Calculated properties

[PBEsol ΔSCF on r2SCAN geometries] amorphous Al₂O₃ capacitor with TaN(001) electrodes and 4.8 excess O atoms per nm², Ta atom (bonded to 1 O at 2.08 Å, 5 N at 2.13 to 2.36 Å and 1 F at 2.18 Å; bonded to the added F; in the electrode's outer plane) at interstitial F (2.0 Å into the amorphous Al2O3 from the electrode's outer plane) in a stack (remark: atoms' shifts narrowly missed their lab check; one small model of the interface; the stack has a lower, rebuilt form): difference of the Ta 4f binding energy from that of gaseous TaF5 (the solid's counted from the Fermi level, and the gas's from the vacuum level) = -10.80 eV, core-level Ta 4f binding-energy shift (relative to the mean line inside the electrode without the defect) = 0.49 eV, initial-state part of the Ta 4f shift (relative to the mean line inside the electrode without the defect) = 0.53 eV, final-state (screening) part of the Ta 4f shift (relative to the mean line inside the electrode without the defect) = -0.04 eV